Computed values

a mean-field microkinetic model on RPBE//rev-vdW-DF2 (worse than guessing on published processes) gives thermal (plasma-free) ALD of Rh on Rh(111), Rh(acac)(CO)2 + (CH3)2NNH2 chemistry (doses: 10 Pa for 2 s then 100 Pa for 10 s, with 5 s purges, acac: acetylacetonate) (remark: this model missed its lab check; the model has no sink for the precursor's carbon, so any that stays limits growth; no growth of Rh, with solid C favoured; that may be false, as this functional puts deposition too far uphill) a net Rh growth per cycle (200 °C) of 0.031 atoms/nm².